| Compound | Symmetry | Method | ΔE_f [eV per atom] |
|---|---|---|---|
| molybdenum zirconium nitride (Mo₄ZrN₄) | I4/m, tetragonal | SevenNet-l3i5 (machine-learned potential) | -0.47 |
| VMo2CrO6 | R3 | r2SCAN+rVV10 | -2.01 |
| ZrTaV2Ge2 | P4mm | HSE | -0.68 |
| cesium barium bromide (CsBaBr₃) | I4/mcm, tetragonal | DFT-LDA | -2.44 |